DFT results

When holes in KCa(CO3)F (P-6m2) is calculated with HSE06 + SOC, the S (900 K, doping 1e+18 cm⁻³) is 737 μV K⁻¹, the S (900 K, doping 1e+19 cm⁻³) is 539 μV K⁻¹, the S (900 K, doping 1e+20 cm⁻³) is 340 μV K⁻¹ and the S (900 K, doping 1e+21 cm⁻³) is 144 μV K⁻¹. When electron transport in gallium sesquitelluride (Ga₂Te₃) (Cc) is calculated with r2SCAN + SOC (remark: The undoped crystal's own electrons and holes change the coefficient by 10 μV/K or more up to 10¹⁸ per cm³ at 900 K, and the second set's often at heavier doping and lower temperature too. Those values hang on the gap, and on giving electrons and holes the same relaxation time. r2SCAN usually makes a gap too narrow. HSE06 gives these bands a gap of 1.15 eV), the S (900 K, doping 1e+18 cm⁻³) is -469 μV K⁻¹, the S (900 K, doping 1e+19 cm⁻³) is -463 μV K⁻¹, the S (900 K, doping 1e+20 cm⁻³) is -277 μV K⁻¹ and the S (900 K, doping 1e+21 cm⁻³) is -123 μV K⁻¹. We ran HSE06 hybrid DFT on electron transport in HoAgSn (P6₃mc) and found that its S (900 K, doping 1e+18 cm⁻³) is -26 μV K⁻¹, its S (900 K, doping 1e+19 cm⁻³) is -26 μV K⁻¹, its S (900 K, doping 1e+20 cm⁻³) is -27 μV K⁻¹ and its S (900 K, doping 1e+21 cm⁻³) is -32 μV K⁻¹. When holes in matlockite-type BaClF (P4/nmm) is calculated with HSE06 + SOC, the S (900 K, doping 1e+18 cm⁻³) is 844 μV K⁻¹, the S (900 K, doping 1e+19 cm⁻³) is 646 μV K⁻¹, the S (900 K, doping 1e+20 cm⁻³) is 448 μV K⁻¹ and the S (900 K, doping 1e+21 cm⁻³) is 256 μV K⁻¹. When hole carriers in Ba₂ZnSbP (P2₁/m) is calculated with HSE06 + SOC, the S (900 K, doping 1e+18 cm⁻³) is 474 μV K⁻¹, the S (900 K, doping 1e+19 cm⁻³) is 344 μV K⁻¹, the S (900 K, doping 1e+20 cm⁻³) is 162 μV K⁻¹ and the S (900 K, doping 1e+21 cm⁻³) is 22 μV K⁻¹. We ran HSE06 + SOC on electrons in M'-LuTaO4 (P2/c) and found that its S (900 K, doping 1e+18 cm⁻³) is -793 μV K⁻¹, its S (900 K, doping 1e+19 cm⁻³) is -595 μV K⁻¹, its S (900 K, doping 1e+20 cm⁻³) is -397 μV K⁻¹ and its S (900 K, doping 1e+21 cm⁻³) is -204 μV K⁻¹. When hole carriers in Sr₃Pt₂O₆ (C2/c) is calculated with HSE06 + SOC (remark: The holes are so heavy that they may hop rather than move in bands, which the calculation assumes), the S (900 K, doping 1e+18 cm⁻³) is 814 μV K⁻¹, the S (900 K, doping 1e+19 cm⁻³) is 615 μV K⁻¹, the S (900 K, doping 1e+20 cm⁻³) is 417 μV K⁻¹ and the S (900 K, doping 1e+21 cm⁻³) is 220 μV K⁻¹. When electrons in Y2MgGe2 (P4/mbm) is calculated with HSE06 + SOC, the S (900 K, doping 1e+18 cm⁻³) is 5 μV K⁻¹, the S (900 K, doping 1e+19 cm⁻³) is 5 μV K⁻¹, the S (900 K, doping 1e+20 cm⁻³) is 5 μV K⁻¹ and the S (900 K, doping 1e+21 cm⁻³) is 6 μV K⁻¹.